DFT results

With r2SCAN, we obtain for GdReH4 (Cmcm) a density ρ of 10.29 g/cm³, an E_hull (compound itself excluded from the hull) of 150 meV atom⁻¹ and a crystal binding energy relative to isolated atoms of 3.78 eV per atom.
With r2SCAN, we obtain for Ca2MnZnSb2F2 (Pccm, no. 49) a density ρ of 5.02 g/cm³, an E_hull (compound itself excluded from the hull) of 23 meV atom⁻¹ and a crystal binding energy relative to isolated atoms of 3.91 eV per atom.
Experiment gives GeSe (Pnma) a density of 5.52 g/cm³ (orthorhombic). Calculations on alpha-GeSe (Pnma, no. 62) with vdW-DF-cx yield a density ρ of 5.61 g/cm³ and an E_hull (compound itself excluded from the hull) of 8 meV atom⁻¹.
Calculations on BaAg2Te2 (C2/m, no. 12) with r2SCAN yield a density ρ of 6.45 g/cm³, an E_hull (compound itself excluded from the hull) of 25 meV atom⁻¹ and a crystal binding energy relative to isolated atoms of 3.37 eV per atom.
With r2SCAN, we obtain for LiCuGa2 (Fm-3m, no. 225) a density ρ of 6.37 g/cm³, an E_hull (compound itself excluded from the hull) of 80 meV atom⁻¹, a crystal binding energy relative to isolated atoms of 2.98 eV per atom and a density of states at the Fermi energy of 0.23 per eV per atom.
Calculations on NaGaSe2 (Fdd2, no. 43) with r2SCAN+rVV10 yield a density ρ of 4.17 g/cm³ and a crystal binding energy relative to isolated atoms of 3.39 eV per atom.
With r2SCAN+rVV10, we obtain for LaTcB2 (Amm2, no. 38) a density ρ of 6.48 g/cm³, an E_hull (compound itself excluded from the hull) of 335 meV atom⁻¹, a crystal binding energy relative to isolated atoms of 6.01 eV per atom and a density of states at the Fermi energy of 0.42 per eV per atom.
Calculations on MgPt5P (P4/mmm, no. 123) with r2SCAN yield a density ρ of 16.09 g/cm³, an E_hull (compound itself excluded from the hull) of -76 meV atom⁻¹, a crystal binding energy relative to isolated atoms of 5.43 eV per atom and a density of states at the Fermi energy of 0.39 per eV per atom.
Calculations on KBe2Br3Cl2 (C2, no. 5) with r2SCAN+rVV10 yield a density ρ of 3.06 g/cm³ and a crystal binding energy relative to isolated atoms of 3.50 eV per atom.
Calculations on LuBr2 (P-3m1, no. 164) with r2SCAN+rVV10 yield a density ρ of 6.87 g/cm³, an E_hull (compound itself excluded from the hull) of 175 meV atom⁻¹, a crystal binding energy relative to isolated atoms of 4.17 eV per atom and a density of states at the Fermi energy of 0.51 per eV per atom.
With r2SCAN+rVV10, we obtain for KBiF6 (Pmn2_1, no. 31) a density ρ of 4.36 g/cm³ and a crystal binding energy relative to isolated atoms of 3.50 eV per atom.
Calculations on SrZn5 (P6/mmm, no. 191) with r2SCAN yield a density ρ of 6.31 g/cm³, an E_hull (compound itself excluded from the hull) of 27 meV atom⁻¹, a crystal binding energy relative to isolated atoms of 1.76 eV per atom and a density of states at the Fermi energy of 0.33 per eV per atom.
With r2SCAN, we obtain for TlZrS2 (P6_3/mmc, no. 194) a density ρ of 5.72 g/cm³, a crystal binding energy relative to isolated atoms of 4.77 eV per atom and a density of states at the Fermi energy of 0.507 per eV per atom.
Calculations on K2Al7 (P-3m1, no. 164) with r2SCAN yield a density ρ of 2.20 g/cm³, an E_hull (compound itself excluded from the hull) of 152 meV atom⁻¹, a crystal binding energy relative to isolated atoms of 2.85 eV per atom and a density of states at the Fermi energy of 0.38 per eV per atom.
When TlCl (Fm-3m) is measured, the density is 6.37 g/cm³ (NaCl structure). When TlCl (Pm-3m) is measured, the cohesive energy is 117.5 kcal/mol (298 K). Calculations on B1 TlCl with r2SCAN+rVV10 yield a density ρ of 6.18 g/cm³, an E_hull (compound itself excluded from the hull) of 38 meV atom⁻¹ and a crystal binding energy relative to isolated atoms of 3.01 eV per atom.
Calculations on TlI3 (C2/m, no. 12) with r2SCAN+rVV10 yield a density ρ of 5.82 g/cm³ and a crystal binding energy relative to isolated atoms of 2.02 eV per atom.
Calculations on YbMgGa (P-62m, no. 189) with r2SCAN yield a density ρ of 6.46 g/cm³, an E_hull (compound itself excluded from the hull) of -48 meV atom⁻¹, a crystal binding energy relative to isolated atoms of 2.65 eV per atom and a density of states at the Fermi energy of 1.09 per eV per atom.
With r2SCAN+rVV10, we obtain for Sc2RuRh5C (I4mm) a density ρ of 9.61 g/cm³, an E_hull (compound itself excluded from the hull) of 25 meV atom⁻¹, a crystal binding energy relative to isolated atoms of 6.36 eV per atom and a density of states at the Fermi energy of 0.53 per eV per atom.
With r2SCAN+D4, we obtain for Ge3Si2H2I2 (P-3m1, no. 164) a density ρ of 4.14 g/cm³ and an E_hull (compound itself excluded from the hull) of 74 meV atom⁻¹.
Calculations on GaBr2O4(ClO2) (P2_1, no. 4) with r2SCAN yield a density ρ of 3.41 g/cm³, an E_hull (compound itself excluded from the hull) of 329 meV atom⁻¹ and a crystal binding energy relative to isolated atoms of 2.61 eV per atom.
In the lab, Ga2Te5 (I4/m) shows a density of 5.85 g/cm³ (tetragonal). Calculations on Ga2Te5 (I4/m, no. 87) with r2SCAN+rVV10 yield a density ρ of 5.86 g/cm³, an E_hull (compound itself excluded from the hull) of -15 meV atom⁻¹ and a crystal binding energy relative to isolated atoms of 2.94 eV per atom.
With r2SCAN+rVV10, we obtain for K5AuAs2 (P6_3/mmc, no. 194) a density ρ of 3.36 g/cm³, an E_hull (compound itself excluded from the hull) of -15 meV atom⁻¹ and a crystal binding energy relative to isolated atoms of 2.37 eV per atom.
Experiment gives MgSiO2(OH)2 (phase H, Pnnm) a density of 3.47 g/cm³. Calculations on MgSiO2(OH)2 (P21/c) with r2SCAN+rVV10 yield a density ρ of 3.50 g/cm³, an E_hull (compound itself excluded from the hull) of 126 meV atom⁻¹ and a crystal binding energy relative to isolated atoms of 5.08 eV per atom.
Calculations on BaAg2Tl (P6_3/mmc, no. 194) with r2SCAN yield a density ρ of 7.90 g/cm³, an E_hull (compound itself excluded from the hull) of 109 meV atom⁻¹, a crystal binding energy relative to isolated atoms of 2.67 eV per atom and a density of states at the Fermi energy of 0.50 per eV per atom.